First-principles data

At the rev-vdW-DF2 level, (CH3)2NNH2 adsorbed on Rh(111) precovered with 1.3 hfac per nm² (1.57 nm² cell, hfac: hexafluoroacetylacetonate) (remark: this method missed its lab check on clean surfaces; the clean surface's cell may differ in width) shows a change in adsorption energy from the clean surface (positive if weaker) of -0.49 eV.
At the B3LYP-D4/C-PCM level, Si–Ge bond cleavage in Si(GeH3)(OH)2-GeH3 (a cluster model of SiGe) by HF2⁻ in aqueous solution (4 additional explicit water molecules, 1 M etchant, associative mechanism) (remark: this method missed its lab check; ωB97M-V's barriers for Ge and SiGe are far above those from measured etch rates) shows a Gibbs energy rise at 25 °C (between the two points that set ωB97M-V's barrier) of 51.8 kJ/mol.
According to detailed balance with unit sticking on rev-vdW-DF2, cyclic CH2CH2CH2CH2CH2CH2 adsorbed on the Ir(100) surface (remark: this method missed its lab check on binding energies) has a log10 of the desorption rate constant in s⁻¹ (200 °C) of 7.4, a log10 of the desorption rate constant in s⁻¹ (300 °C) of 8.8 and a log10 of the desorption rate constant in s⁻¹ (400 °C) of 9.7.
According to r2SCAN meta-GGA, a Ga atom (bonded to 5 O; 3.76 Å from the defect) at an O vacancy (charge +2; the missing O was bonded to 1 In and 2 Ga; nearest metals Ga at 1.9 Å, Ga at 2.3 Å, In at 2.5 Å, In at 3.0 Å and Ga at 3.2 Å) in amorphous In-Ga-Zn-O (In:Ga:Zn = 2:3:1) (remark: not checked against measurements; a learned potential made the glass; without the cell's charged background, about 0.2 eV higher per unit of positive charge; with the core hole its sign may differ) has an initial-state Ga 1s binding-energy shift (relative to its element's mean in the defect-free film) of 0.08 eV and an initial-state Ga 1s binding-energy shift (relative to the same atom without the defect) of 0.51 eV.